DFT results

- rock salt titanium monocarbide, substitutional cadmium on the titanium site, on 1 of 16 sublattice sites: r2SCAN meta-GGA substitutional energy 7.63 eV
- Bi3 Ca2 In2, (001) film, ~10 Å slab cut parallel to {0001} of the hexagonal parent structure, with Tl occupying the outermost In sites: DFT (PBEsol) workfunction 3.87 eV
- Cu1 Ge1 Ta1 (space group #62), neutral germanium-site vacancy, supercell of 24 atoms: DFT-LDA DOS near E_F (about ±0.4 eV) 0.375 states/eV per atom
- In3Al3N5P (space group Cm), neutral Al vacancy (site 2 of 3), 36-atom cell, from the pure elements: r2SCAN+rVV10 (remark: doubtful: it includes the strain energy of another functional's geometry) ΔE_f 5.59 eV
- Pd2P (space group Fm-3m): HSE06 hybrid DFT theoretical band gap E_g 0.00 eV
- Al2 Fe1 Li1 O6 (space group #12), substitutional ruthenium on the iron site, on 1 of 5 sublattice sites: HSE06 hybrid DFT (remark: not the ground state; doubtful: two programs disagree under PBEsol) substitutional energy 0.28 eV
- HfTi3Al2 (space group P-3m1), Ga substituting for Al, 1 in 12: r2SCAN+rVV10 substitutional energy -0.30 eV
- C4A3 (Ca4Al6O13) (space group #217), substitutional copper on the calcium site, on 1 of 8 sublattice sites: r2SCAN meta-GGA (remark: doubtful: the run may have ended in a false, metastable or unconverged electronic or spin state) theoretical occupied-unoccupied gap 0.000 eV
- (100)-oriented beta-TaNO surface (space group #14), slab thickness = 14.7 Å: r2SCAN meta-GGA theoretical band gap E_g 1.99 eV; vs expt.: bulk TaNO (P21/c): band gap 2.29 eV
- (10-10)-oriented Al1 Cu2 surface (space group #164), slab thickness = 10.7 Å: PET-OMAD-S (machine-learned potential) surface energy γ 1.61 J m-2
- copper(I) tetracyanoborate (CuBC4N4) (space group #215): revTPSS theoretical band gap E_g 3.34 eV
- AsSeCl (space group C2/m), sheet, 2 layers: HSE06+D3 nearest-neighbor distance averaged over all atoms 2.527 angstrom, thickness t measured between outermost atomic centres 9.714 angstrom, mean interlayer spacing ⟨d⟩ 6.359 angstrom
- ordered SnS1.5Se0.5 (space group #12): PBEsol+D3 theoretical smallest direct gap 1.080 eV
- LaPd6Cu6 (space group C2/m), neutral Pd vacancy (site 3 of 3), 26-atom cell: optB88-vdW DOS near E_F (about ±0.4 eV) 0.338 states/eV per atom
- (11-20)-oriented C4 Ta3 Ti1 surface (space group #166), slab thickness = 7.8 Å: optPBE-vdW DOS near E_F (about ±0.2 eV) 0.374 states/eV per atom
- Ba1 Cu2 Mg1 (space group #166): TM DOS near E_F (about ±0.2 eV) 0.593 states/eV per atom, mean Fermi velocity ⟨v_F⟩ 5.170 10⁵ m/s